{"compound": "Ba2AuIn4Ge3", "space_group": "C222", "method": "HSE03", "average DOS within approximately ±0.4 eV of the Fermi level [states/eV per atom]": 0.346}
{"compound": "Co2 Ni1 Ta1", "space_group": "R-3m", "method": "DFT-PBEsol", "heat of formation [eV atom⁻¹]": -0.33}
{"compound": "S3 Sr2 Y1", "space_group": "P-3m1", "system": "neutral vacancy on the yttrium sublattice, 24 atoms/cell", "method": "HSE12s+SOC", "average DOS within approximately ±0.4 eV of the Fermi level [states/eV per atom]": 0.165}
{"compound": "Be2SeTe", "space_group": "I-42d", "system": "(110) surface, 7.6 Å film", "method": "hybrid DFT (HSE06)", "electron affinity (EA) [eV]": 3.24}
{"compound": "TaW3S7Se", "space_group": "Cm", "method": "r2SCAN+D3(BJ)", "average DOS within approximately ±0.4 eV of the Fermi level [states/eV per atom]": 0.247}
{"compound": "Ge3 La2 Pt2", "space_group": "P2_1/m", "method": "DFT (r2SCAN)", "a [Å]": 4.417, "unit cell dimension b [Å]": 7.128, "unit cell dimension c [Å]": 9.629}
{"compound": "LaPtGa2Ge", "space_group": "Fmm2", "method": "SevenNet-l3i5 (machine-learned potential)", "average volume per atom [Å^3/atom]": 20.4}
{"compound": "Sc4S5Se", "space_group": "C2/m", "system": "(010) surface, 3.7 Å film", "method": "hybrid DFT (HSE06)", "electron affinity (EA) [eV]": 4.04}